Compound, Space group, Method, Bulk modulus B0 [GPa]
Zn2Rh3Nb, Cmmm, r2SCAN, 208
Ni4As3SeS4, R3, r2SCAN, 100
AlAg2BSe4, I-4, r2SCAN, 68
Mg2FeTaO6, P21/m, r2SCAN+U, 184
Sc5CoIn4, P4/mmm, r2SCAN, 76
Ca3SeF3, R-3, r2SCAN, 58
RhCrSrP2, I-4m2, r2SCAN, 82
Zn8Mg, I4/mmm, r2SCAN, 79
Al3Cu2IrHf3, P-62m, r2SCAN, 153
Ca2BaGe4, Immm, r2SCAN, 46
GeIr2Se5, P2/m, r2SCAN+rVV10, 54
Ba3Ga2O6, I4/mmm, r2SCAN, 107
SmRuSi, P4/nmm, r2SCAN, 97
AgPd6Ta, P4/mmm, r2SCAN, 182
NbScC, Pmmn, r2SCAN, 125
V2CoNi, P4/mmm, r2SCAN, 208
AlGaZnS4, I-4, r2SCAN, 51
Pb2Cu3O14N2Se2, Cmc2_1, r2SCAN+rVV10, 47
Sr7GeN6, Pbcn, r2SCAN, 67
SrCo2P2O8, P-1, r2SCAN+U, 64
Sr6CaSnB6O18, R-3, r2SCAN, 80
C4H2Cl2N2, P2_1/c, r2SCAN+rVV10, 12
VBiO3F, P2_1/c, r2SCAN+U, 64
ScTa5C5, C2/m, r2SCAN, 279
RhBaSiN, P4/nmm, r2SCAN, 107
CaTi2O5, Pbam, r2SCAN, 142
Al3Zn2Ba4, C2/m, r2SCAN, 24
Pd3Y4Ge, Pmm2, r2SCAN, 88
Al2Au4AgMn, R-3m, r2SCAN, 131
Ir2TiZrSr, I-4m2, r2SCAN, 121
LaNbP2O12S, Cc, r2SCAN, 62
YCoC6N6, P6_3/mmc, r2SCAN, 56